With r2SCAN, we obtain for hafnia [No. 29] a longest Hf bond length in the first coordination shell of 2.244 Å.
With r2SCAN, we obtain for ordered CaHf0.5Zr0.5Sb0.5P1.5 [No. 6] (+1% isotropic strain within the (001) plane) a longest Hf bond length in the first coordination shell of 2.891 Å and a perpendicular strain ε⊥ along the (001) normal of -0.786 %.